Simulation summary

Crystal	Symmetry	Theory	Wavelength at the reflectance minimum [nm]	Minimum reflectance of the dip [%]
ordered ScPd2Ga0.5Al0.5	P-3m1, No. 164	r²SCAN	560	35
Zr3Pt12Al	P4/mmm, No. 123	r²SCAN	540	55